1. Rb₆PdH₂ (space group #12): r²SCAN+rVV10 degree of current spin polarization (negative when minority-spin dominated) 0.00 %, RMS Fermi velocity vF,rms 4.65 10⁵ m/s, min. plasma freq. over all directions 1.76 eV, resistivity–mean free path product 57.5 10⁻¹⁶ Ω m², product of bulk resistivity and mean free path along the most favourable axis 39.0 10⁻¹⁶ Ω m², (ρλ)_max (worst axis) 77.7 10⁻¹⁶ Ω m²